Hf2S8SnZr [C2/m, monoclinic], isolated sheet, 3 layers
functional: r2SCAN+D3(BJ)
average nearest-neighbor distance: 2.540 Å
thickness d from the bottommost to the topmost atom: 14.82 Å
mean layer spacing: 5.909 Å